First-principles data

α-gallium oxide, point defect C(Ga), charge +1, C relaxed off the site, no free-carrier scattering, 1e20 defects/cm³
functional: PBEsol (partly with r2SCAN force constants) + T-matrix and Boltzmann transport
remark: the same calculation in r2SCAN missed its lab check on dopants that give free carriers; the defect's scattering is probably a little low
average phonon-defect scattering rate at 1.5 THz: 6.8 ns⁻¹
average phonon-defect scattering rate at 2 THz: 21 ns⁻¹
average phonon-defect scattering rate at 3 THz: 110 ns⁻¹
average phonon-defect scattering rate at 4 THz: 130 ns⁻¹
average phonon-defect scattering rate at 6 THz: 140 ns⁻¹
average phonon-defect scattering rate at 8 THz: 170 ns⁻¹

sapphire (alumina), point defect Mo(Al), charge +3, no free-carrier scattering, 1e20 defects/cm³
functional: PBEsol (partly with r2SCAN force constants) + T-matrix and Boltzmann transport
remark: the same calculation in r2SCAN missed its lab check on dopants that give free carriers; the defect's scattering is probably a little low
average phonon-defect scattering rate at 2 THz: 2.9 ns⁻¹
average phonon-defect scattering rate at 3 THz: 33 ns⁻¹
average phonon-defect scattering rate at 4 THz: 350 ns⁻¹
average phonon-defect scattering rate at 6 THz: 200 ns⁻¹
average phonon-defect scattering rate at 8 THz: 210 ns⁻¹
average phonon-defect scattering rate at 12 THz: 210 ns⁻¹

wurtzite GaN (space group P63mc), Li on Ga's site, charge -2, no free-carrier scattering, 1e20 defects/cm³
functional: PBEsol (partly with r2SCAN force constants) + T-matrix and Boltzmann transport
remark: the same calculation in r2SCAN missed its lab check on dopants that give free carriers; the defect's scattering is probably a little low
average phonon-defect scattering rate at 1 THz: 0.10 ns⁻¹
average phonon-defect scattering rate at 1.5 THz: 0.50 ns⁻¹
average phonon-defect scattering rate at 2 THz: 1.5 ns⁻¹
average phonon-defect scattering rate at 3 THz: 7.6 ns⁻¹
average phonon-defect scattering rate at 4 THz: 34 ns⁻¹
average phonon-defect scattering rate at 6 THz: 67 ns⁻¹

zinc-blende boron nitride, point defect Si(B), charge +1, no free-carrier scattering, 1e20 defects/cm³
functional: PBEsol (partly with r2SCAN force constants) + T-matrix and Boltzmann transport
remark: the same calculation in r2SCAN missed its lab check on dopants that give free carriers; the defect's scattering is probably a little low
average phonon-defect scattering rate at 3 THz: 0.066 ns⁻¹
average phonon-defect scattering rate at 4 THz: 0.23 ns⁻¹
average phonon-defect scattering rate at 6 THz: 1.5 ns⁻¹
average phonon-defect scattering rate at 8 THz: 8.0 ns⁻¹
average phonon-defect scattering rate at 12 THz: 160 ns⁻¹
average phonon-defect scattering rate at 16 THz: 90 ns⁻¹

wurtzite AlN (space group P63mc), C on N's site, neutral, 1 unpaired electron, 1e20 defects/cm³
functional: PBEsol (partly with r2SCAN force constants) + T-matrix and Boltzmann transport
remark: the same calculation in r2SCAN missed its lab check; leaves out scattering by the defect's spin or reorientation; from a small supercell, whose images affect the defect strongly; rough, as a distortion around the defect is nearly unstable; the force constants are rough; sensitive to a small gap between the defect's levels
average phonon-defect scattering rate at 2 THz: 860 ns⁻¹
average phonon-defect scattering rate at 3 THz: 190 ns⁻¹
average phonon-defect scattering rate at 4 THz: 120 ns⁻¹
average phonon-defect scattering rate at 6 THz: 72 ns⁻¹
average phonon-defect scattering rate at 8 THz: 76 ns⁻¹
average phonon-defect scattering rate at 12 THz: 67 ns⁻¹

4H-silicon carbide, point defect Pd(Si), 4H polytype, hexagonal (h) Si site, charge -1, 3 unpaired electrons, no free-carrier scattering, 1e20 defects/cm³
functional: PBEsol (partly with r2SCAN force constants) + T-matrix and Boltzmann transport
remark: the same calculation in r2SCAN missed its lab check on dopants that give free carriers; the defect's scattering is probably a little low; leaves out scattering by the defect's spin or reorientation; from a small supercell, whose images affect the defect strongly
average phonon-defect scattering rate at 2 THz: 1.5 ns⁻¹
average phonon-defect scattering rate at 3 THz: 32 ns⁻¹
average phonon-defect scattering rate at 4 THz: 600 ns⁻¹
average phonon-defect scattering rate at 6 THz: 54 ns⁻¹
average phonon-defect scattering rate at 8 THz: 90 ns⁻¹
average phonon-defect scattering rate at 12 THz: 100 ns⁻¹

zinc-blende AlP (space group F-43m), H on P's site, neutral, H relaxed off the site, like an interstitial beside a vacancy, 1e20 defects/cm³
functional: PBEsol (partly with r2SCAN force constants) + T-matrix and Boltzmann transport
remark: the same calculation in r2SCAN missed its lab check
average phonon-defect scattering rate at 1 THz: 1.0 ns⁻¹
average phonon-defect scattering rate at 1.5 THz: 9.3 ns⁻¹
average phonon-defect scattering rate at 2 THz: 100 ns⁻¹
average phonon-defect scattering rate at 3 THz: 86 ns⁻¹
average phonon-defect scattering rate at 4 THz: 89 ns⁻¹
average phonon-defect scattering rate at 6 THz: 110 ns⁻¹

wurtzite ZnO (space group P63mc), Fe on Zn's site, charge +1, 5 unpaired electrons, no free-carrier scattering, 1e20 defects/cm³
functional: PBEsol (partly with r2SCAN force constants) + T-matrix and Boltzmann transport
remark: the same calculation in r2SCAN missed its lab check on dopants that give free carriers; the defect's scattering is probably a little low; leaves out scattering by the defect's spin or reorientation
average phonon-defect scattering rate at 1.5 THz: 0.28 ns⁻¹
average phonon-defect scattering rate at 2 THz: 1.0 ns⁻¹
average phonon-defect scattering rate at 3 THz: 11 ns⁻¹
average phonon-defect scattering rate at 4 THz: 18 ns⁻¹

α-germanium, point defect Ti(Ge), neutral, 1e20 defects/cm³
functional: r2SCAN + T-matrix and Boltzmann transport
remark: this method missed its lab check
average phonon-defect scattering rate at 0.5 THz: 0.11 ns⁻¹
average phonon-defect scattering rate at 1 THz: 2.2 ns⁻¹
average phonon-defect scattering rate at 1.5 THz: 20 ns⁻¹
average phonon-defect scattering rate at 2 THz: 120 ns⁻¹
average phonon-defect scattering rate at 3 THz: 66 ns⁻¹
average phonon-defect scattering rate at 4 THz: 10 ns⁻¹

cubic boron phosphide, point defect H(P), neutral, H relaxed off the site, 1e20 defects/cm³
functional: r2SCAN + T-matrix and Boltzmann transport
remark: this method missed its lab check
average phonon-defect scattering rate at 1.5 THz: 0.23 ns⁻¹
average phonon-defect scattering rate at 2 THz: 0.75 ns⁻¹
average phonon-defect scattering rate at 3 THz: 4.2 ns⁻¹
average phonon-defect scattering rate at 4 THz: 16 ns⁻¹
average phonon-defect scattering rate at 6 THz: 130 ns⁻¹
average phonon-defect scattering rate at 8 THz: 160 ns⁻¹

diamond cubic silicon, point defect Zn(Si), charge -2, no free-carrier scattering, 1e20 defects/cm³
functional: r2SCAN + T-matrix and Boltzmann transport
remark: this method missed its lab check on dopants that give free carriers
average phonon-defect scattering rate at 1 THz: 0.099 ns⁻¹
average phonon-defect scattering rate at 1.5 THz: 0.65 ns⁻¹
average phonon-defect scattering rate at 2 THz: 3.5 ns⁻¹
average phonon-defect scattering rate at 3 THz: 240 ns⁻¹
average phonon-defect scattering rate at 4 THz: 120 ns⁻¹
average phonon-defect scattering rate at 6 THz: 89 ns⁻¹

diamond (carbon), point defect Nᵢ, charge +1, no free-carrier scattering, 1e20 defects/cm³
functional: r2SCAN + T-matrix and Boltzmann transport
remark: this method missed its lab check on dopants that give free carriers
average phonon-defect scattering rate at 4 THz: 2.9 ns⁻¹
average phonon-defect scattering rate at 6 THz: 25 ns⁻¹
average phonon-defect scattering rate at 8 THz: 180 ns⁻¹
average phonon-defect scattering rate at 12 THz: 250 ns⁻¹
average phonon-defect scattering rate at 16 THz: 160 ns⁻¹
average phonon-defect scattering rate at 24 THz: 120 ns⁻¹

monoclinic zirconia (space group P2₁/c, no. 14), point defect Ga(Zr), charge -1, no free-carrier scattering, 1e20 defects/cm³
functional: PBEsol (partly with r2SCAN force constants) + T-matrix and Boltzmann transport
remark: the same calculation in r2SCAN missed its lab check on dopants that give free carriers; the defect's scattering is probably a little low; the host's anharmonic force constants fit less well than usual
average phonon-defect scattering rate at 1.5 THz: 2.3 ns⁻¹
average phonon-defect scattering rate at 2 THz: 8.5 ns⁻¹
average phonon-defect scattering rate at 3 THz: 79 ns⁻¹
average phonon-defect scattering rate at 4 THz: 87 ns⁻¹
average phonon-defect scattering rate at 6 THz: 79 ns⁻¹
average phonon-defect scattering rate at 8 THz: 110 ns⁻¹

beta-silicon nitride, point defect La(Si), charge -1, La relaxed off the site, like an interstitial beside a vacancy, no free-carrier scattering, 1e20 defects/cm³
functional: r2SCAN + T-matrix and Boltzmann transport
remark: this method missed its lab check on dopants that give free carriers; the defect's scattering is probably a little low; this method makes the pure crystal's conductivity far too high
average phonon-defect scattering rate at 2 THz: 19 ns⁻¹
average phonon-defect scattering rate at 3 THz: 120 ns⁻¹
average phonon-defect scattering rate at 4 THz: 63 ns⁻¹
average phonon-defect scattering rate at 6 THz: 170 ns⁻¹
average phonon-defect scattering rate at 8 THz: 240 ns⁻¹
average phonon-defect scattering rate at 12 THz: 200 ns⁻¹

zinc-blende aluminum arsenide, point defect Cu(Al), charge -2, no free-carrier scattering, 1e20 defects/cm³
functional: r2SCAN + T-matrix and Boltzmann transport
remark: this method missed its lab check on dopants that give free carriers; the defect's scattering is probably a little low
average phonon-defect scattering rate at 0.5 THz: 0.010 ns⁻¹
average phonon-defect scattering rate at 1 THz: 0.23 ns⁻¹
average phonon-defect scattering rate at 1.5 THz: 2.5 ns⁻¹
average phonon-defect scattering rate at 2 THz: 45 ns⁻¹
average phonon-defect scattering rate at 3 THz: 65 ns⁻¹
average phonon-defect scattering rate at 4 THz: 62 ns⁻¹

ZnInGaO₄ (indium gallium zinc oxide) (space group R3m, no. 160), point defect Fe(Ga), ordered model, charge +1, 4 unpaired electrons, no free-carrier scattering, 1e20 defects/cm³
functional: PBEsol (partly with r2SCAN force constants) + T-matrix and Boltzmann transport
remark: the same calculation in r2SCAN missed its lab check on dopants that give free carriers; the defect's scattering is probably a little low; leaves out scattering by the defect's spin or reorientation; the change in the bonds probably reaches beyond the atoms calculated; the real, disordered material conducts heat much less well
average phonon-defect scattering rate at 0.5 THz: 0.0049 ns⁻¹
average phonon-defect scattering rate at 1 THz: 0.061 ns⁻¹
average phonon-defect scattering rate at 1.5 THz: 0.27 ns⁻¹
average phonon-defect scattering rate at 2 THz: 0.88 ns⁻¹
average phonon-defect scattering rate at 3 THz: 11 ns⁻¹
average phonon-defect scattering rate at 4 THz: 16 ns⁻¹